Simulation summary

Formula  Symmetry  Case  Functional  Result
RaCrS2  P4/nmm, tetragonal  ferromagnetic (100) planes stacked antiferromagnetically  HSE06  maximum local spin moment 3.499 μ_B
Mg2MnAs2O8  P-1, triclinic  -  GGA-PBEsol  maximum local spin moment 4.439 μ_B
Cr2AgSe4  Fd-3m, cubic  tetrahedral magnetic structure  HSE06  maximum local spin moment 3.044 μ_B
Rb2Li2RhO4  C2/m, monoclinic  -  HSE06  maximum local spin moment 0.622 μ_B
CaMnF6  P312, trigonal  -  OFR2  maximum local spin moment 2.682 μ_B; structural energy difference relative to the R-3 form 4.92 meV per atom
MnTiF6  Fm-3m, cubic  (111)-plane biaxial strain: -1.5%, cell clamped out of plane  r²SCAN  maximum local spin moment 4.471 μ_B
VSe  Cmcm  +3% uniaxial strain along [010]  LDA+U  maximum local spin moment 2.559 μ_B
Ge2MnSe4  C2/m, monoclinic  120° spin spiral  HSE06  maximum local spin moment 3.926 μ_B